DFT results

One triplet O2 molecule in GeS₂ in the amorphous state was studied in r²SCAN+rVV10 (remark: not checked against measurements; a learned potential made the glass; the search can miss sites where the gas takes an electron or reacts), where its solution energy at the most stable site (relative to the free gas, negative if bound, median of 5 cells) equals -0.26 eV and its median solution energy over 5 cells with zero-point correction (most favourable site in each, relative to the free gas, negative if bound) equals -0.24 eV.

One H2 molecule in WO₃ in the amorphous state was studied in PBE0-D3(BJ) on r²SCAN+rVV10 geometries (remark: not checked against measurements; a learned potential made the glass; its cells are open ones, with large voids; in some cells a structure isn't fully relaxed), where its solution energy at the most stable site (relative to the free gas, negative if bound, median of 3 cells) equals -0.14 eV.

One CO2 molecule in borosilicate glass with four B to 15 Si (modelled as Si30B8O72) was studied in rev-vdW-DF2 on r²SCAN+rVV10 geometries (remark: not checked against measurements; the glass is a bond-switching model; in some cells a lower site may be missing), where its solution energy at the most stable site (relative to the free gas, negative if bound, median of 5 cells) equals -0.39 eV.

Within PBE0-D3(BJ) on r²SCAN+rVV10 geometries, one HCl molecule in SiO₂ glass of ordinary density modelled by the bond-switching method (remark: not checked against measurements; the glass is a bond-switching model) is found to have a solution energy at the most stable site (relative to the free gas, negative if bound, median of 5 cells) of -0.43 eV.

Within r²SCAN+rVV10, one Kr atom in Al₃O₃N in the amorphous state (remark: not checked against measurements; a learned potential made the glass) is found to have a solution energy at the most stable site (relative to the free gas, negative if bound, median of 5 cells) of 2.22 eV and a median solution energy over 5 cells with zero-point correction (most favourable site in each, relative to the free gas, negative if bound) of 2.25 eV.

Within PBE0-D3(BJ) on r²SCAN+rVV10 geometries, one triplet O2 molecule in amorphous TiSi2O6 (remark: not checked against measurements; a learned potential made the glass; the search can miss sites where the gas takes an electron or reacts) is found to have a solution energy at the most stable site (relative to the free gas, negative if bound, median of 5 cells) of -0.23 eV.

One H2 molecule in amorphous ZrSiO4 was studied in r²SCAN+rVV10 (remark: not checked against measurements; a learned potential made the glass), where its solution energy at the most stable site (relative to the free gas, negative if bound, median of 5 cells) equals -0.09 eV and its median solution energy over 5 cells with zero-point correction (most favourable site in each, relative to the free gas, negative if bound) equals 0.01 eV.

Within r²SCAN on r²SCAN+rVV10 geometries, one Ar atom in amorphous HfAl2O5 (remark: not checked against measurements; a learned potential made the glass; in some cells counted from a lower form of the glass) is found to have a solution energy at the most stable site (relative to the free gas, negative if bound, median of 5 cells) of 1.76 eV.